formula, space group, method, remark, formation energy [eV/atom]
CaCu3O12Os4, #204, PBE, -, -1.0
KLuIrO4, I4mm, SevenNet-l3i5 (machine-learned potential), -, -1.7
Ge2MoNiPd2, #115, MACE-MPA-0 (machine-learned potential), -, -0.2
Cu6InSn, #123, PBE, -, 0.0
ZrGeN2, R-3m, MACE-MPA-0 (machine-learned potential), -, -0.5
ordered In0.5Al0.5P, #156, PBE, -, -0.4
BiO6Sr2Ta, #123, r2SCAN+rVV10, doubtful: it includes the strain energy of another functional's geometry, -2.6
ordered Mg0.6Zn0.4O, #139, SevenNet-l3i5 (machine-learned potential), -, -2.1
Al3PbPd4, #146, r2SCAN, -, -0.6
Br4CuKRb, #119, PBEsol, -, -1.1
NaHSn2O5, Cm, SCAN, doubtful: it includes the strain energy of another functional's geometry, -1.6
Ge2Rh2Y, #139, LDA, -, -0.9